First-principles data

[r²SCAN] M'-type erbium orthotantalate: vibrational free energy (50 K) = 68 meV/atom, vibrational free energy (100 K) = 66 meV/atom, vibrational free energy (200 K) = 56 meV/atom, vibrational free energy (298 K) = 39 meV/atom, vibrational free energy (600 K) = -49 meV/atom, vibrational free energy (1000 K) = -220 meV/atom
[r2SCAN + SOC] barium tungsten oxide (space group Cmcm, #63), free holes: Seebeck coefficient at 300 K (doping 1e+18 per cm³) = 752 μV/K, Seebeck coefficient at 300 K (doping 1e+19 per cm³) = 554 μV/K, Seebeck coefficient at 300 K (doping 1e+20 per cm³) = 361 μV/K, Seebeck coefficient at 300 K (doping 1e+21 per cm³) = 194 μV/K